DFT results

r2SCAN+rVV10 predicts that CdCl2/PtSTe bilayer has an interlayer binding energy of 10.9 meV/Å^2, a separation between the two sheets of 3.64 angstrom and a potential step due to the interface dipole of -0.0516 eV.
r2SCAN+rVV10 gives ZrNBr/SiH bilayer an interlayer binding energy of 8.64 meV/Å^2, a separation between the two sheets of 2.78 angstrom and a potential step due to the interface dipole of -0.0264 eV.
r2SCAN+rVV10 predicts that CdI2/HfNCl bilayer has an interlayer binding energy of 10.8 meV/Å^2, a separation between the two sheets of 3.59 angstrom and a potential step due to the interface dipole of 0.0371 eV.
r2SCAN+rVV10 predicts that MoO3 on PbI2 (remark: unreliable, as it has next to no gap) has an interlayer binding energy of 6.92 meV/Å^2, a separation between the two sheets of 3.18 angstrom and a potential step due to the interface dipole of 0.449 eV.